gas-phase dissociation SnMe3(OH)⁺ → SnMe3 + OH⁺ by ωB97M-V//ωB97X-D3(BJ) (remark: not checked against measurements) => energy of dissociation at 0 K 8.21 eV
reaction PtCl2(CO)2⁺(g) → PtCl(CO)2⁺(g) + Cl(g) by ωB97M-V//ωB97X-D3(BJ) (remark: not checked against measurements) => energy of dissociation at 0 K 2.04 eV
unimolecular decomposition SnF(NH2)2⁻ → F⁻ + Sn(NH2)2 in vacuum by ωB97M-V//ωB97X-D3(BJ) (remark: not checked against measurements) => energy of dissociation at 0 K 2.38 eV
the gas-phase dissociation HfFCl2⁺ → HfFCl + Cl⁺ by ωB97M-V//ωB97X-D3(BJ) (remark: not checked against measurements) => energy of dissociation at 0 K 10.22 eV
gas-phase dissociation GaH2Ph⁻ → GaH2 + Ph⁻ by ωB97M-V//ωB97X-D3(BJ) (remark: not checked against measurements) => energy of dissociation at 0 K 2.94 eV
gas-phase dissociation AlCl(NMe2)2⁺ → Al(NMe2)2⁺ + Cl by ωB97M-V//ωB97X-D3(BJ) (remark: not checked against measurements) => energy of dissociation at 0 K 3.58 eV
NH3⁺ + In dissociation channel of gaseous In(NH3)⁺ by ωB97M-V//ωB97X-D3(BJ) (remark: not checked against measurements) => energy of dissociation at 0 K 5.44 eV
unimolecular decomposition of CaCl⁻ to Ca and Cl⁻ in vacuum by ωB97M-V//ωB97X-D3(BJ) (remark: not checked against measurements) => energy of dissociation at 0 K 1.70 eV
H atom loss from gas-phase MoHCl3⁻ to give MoCl3⁻ by ωB97M-V//ωB97X-D3(BJ) (remark: not checked against measurements) => energy of dissociation at 0 K 2.41 eV
gas-phase dissociation GeH2(OMe)2⁺ → GeH2(OMe) + OCH3⁺ (rearranged) by ωB97M-V//ωB97X-D3(BJ) (remark: not checked against measurements) => energy of dissociation at 0 K 1.52 eV
the gas-phase dissociation Mo(NtBu)2(NH2)⁻ → Mo(NtBu)2⁻ + NH2 by ωB97M-V//ωB97X-D3(BJ) (remark: not checked against measurements) => energy of dissociation at 0 K 3.90 eV
the gas-phase dissociation CF2ClCF2Cl⁺ (much stretched) → CF2ClCF2⁺ + Cl, parent molecule: 1,2-dichlorotetrafluoroethane by ωB97M-V//ωB97X-D3(BJ) (remark: not checked against measurements; DFT may falsely share the charge between the ion's pieces) => energy of dissociation at 0 K 1.03 eV
gas-phase dissociation SiCl2(OMe)⁻ → SiCl2⁻ + OCH3 by ωB97M-V//ωB97X-D3(BJ) (remark: not checked against measurements) => energy of dissociation at 0 K 4.45 eV
the gas-phase dissociation Mg(CF3)Cl⁻ → MgCl + CF3⁻ by ωB97M-V//ωB97X-D3(BJ) (remark: not checked against measurements) => energy of dissociation at 0 K 2.18 eV
Si-atom loss from Si(NC4H8)⁻ to give NC4H8⁻ in the gas phase, ligand: pyrrolidino by ωB97M-V//ωB97X-D3(BJ) (remark: not checked against measurements; a ground state's spin is unsure) => energy of dissociation at 0 K 3.47 eV
the gas-phase dissociation WO2(OMe)⁻ → WO(OMe) + O⁻ by ωB97M-V//ωB97X-D3(BJ) (remark: not checked against measurements) => energy of dissociation at 0 K 7.76 eV
the gas-phase dissociation SiH(NiPr2)⁻ → Si(NiPr2) + H⁻ by ωB97M-V//ωB97X-D3(BJ) (remark: not checked against measurements; more diffuse functions might bind the anion more) => energy of dissociation at 0 K 2.51 eV
the gas-phase dissociation Rh(thd)⁻ → Rh + thd⁻, thd: 2,2,6,6-tetramethyl-3,5-heptanedionato by ωB97M-V//ωB97X-D3(BJ) (remark: not checked against measurements; a ground state's spin is unsure; spin-contaminated; an atom's spin-orbit lowering may be too small) => energy of dissociation at 0 K 1.35 eV
the gas-phase dissociation CF3SO3H⁻ (in loosely held pieces) → CF3SO3⁻ + H, parent molecule: trifluoromethanesulfonic acid by ωB97M-V//ωB97X-D3(BJ) (remark: not checked against measurements) => energy of dissociation at 0 K 1.06 eV
SnF3Br⁺ → F⁺ + SnF2Br in the gas phase by ωB97M-V//ωB97X-D3(BJ) (remark: not checked against measurements) => energy of dissociation at 0 K 10.40 eV
gas-phase dissociation ZrCpMe2⁺ → ZrMe2 + Cp⁺ by ωB97M-V//ωB97X-D3(BJ) (remark: not checked against measurements; a ground state's spin is unsure) => energy of dissociation at 0 K 7.01 eV
the gas-phase dissociation Te(NH2)2⁻ → Te(NH2)⁻ + NH2 by ωB97M-V//ωB97X-D3(BJ) (remark: not checked against measurements) => energy of dissociation at 0 K 0.91 eV
gas-phase dissociation InCl(OiPr)⁺ → In(OiPr)⁺ + Cl by ωB97M-V//ωB97X-D3(BJ) (remark: not checked against measurements; the ion is at best metastable) => energy of dissociation at 0 K 2.79 eV
gas-phase dissociation AlMe(SMe)⁺ → AlMe⁺ + SMe by ωB97M-V//ωB97X-D3(BJ) (remark: not checked against measurements) => energy of dissociation at 0 K 3.55 eV
gas-phase dissociation Ir(Me-amd)(cod)⁺ → Ir(cod) + Me-amd⁺ (rearranged), Me-amd: N,N'-dimethylacetamidinato, cod: 1,5-cyclooctadiene by ωB97M-V//ωB97X-D3(BJ) (remark: not checked against measurements) => energy of dissociation at 0 K 6.63 eV
F atom loss from gas-phase BiF3⁻ to give BiF2⁻ by ωB97M-V//ωB97X-D3(BJ) (remark: not checked against measurements; a ground state's spin is unsure) => energy of dissociation at 0 K 4.17 eV
gas-phase dissociation GeMe3(iPr)⁺ → GeMe2(iPr)⁺ + CH3 by ωB97M-V//ωB97X-D3(BJ) (remark: not checked against measurements) => energy of dissociation at 0 K 1.40 eV
the gas-phase dissociation SnH(OMe)3⁻ → SnH(OMe)2 + OCH3⁻ by ωB97M-V//ωB97X-D3(BJ) (remark: not checked against measurements) => energy of dissociation at 0 K 2.45 eV
unimolecular decomposition SiHBr3⁻ → H⁻ + SiBr3 in vacuum by ωB97M-V//ωB97X-D3(BJ) (remark: not checked against measurements) => energy of dissociation at 0 K 3.90 eV
gas-phase dissociation Mo(NtBu)2(OH)2⁻ → Mo(NtBu)2(OH)⁻ + OH by ωB97M-V//ωB97X-D3(BJ) (remark: not checked against measurements) => energy of dissociation at 0 K 3.72 eV
gas-phase dissociation Mo(O2CH)2⁻ (rearranged) → Mo(O2CH)⁻ + O2CH by ωB97M-V//ωB97X-D3(BJ) (remark: not checked against measurements; a ground state's spin is unsure) => energy of dissociation at 0 K 5.11 eV
gas-phase dissociation GaMe3(PH3)⁺ → GaMe3⁺ + PH3 by ωB97M-V//ωB97X-D3(BJ) (remark: not checked against measurements) => energy of dissociation at 0 K 0.84 eV